Calculated properties

1. Pb2AgLiTe2F2 [P-4m2]: PET-MAD-S 1.6 (machine-learned potential) formation energy referenced to the P4/nmm phases of AgPbTeF and LiPbTeF 1.459 meV atom⁻¹